DFT results

r²SCAN predicts that Pb3ZnTe4 in P-43m, no. 215 has a formation energy per atom of -0.29 eV/atom.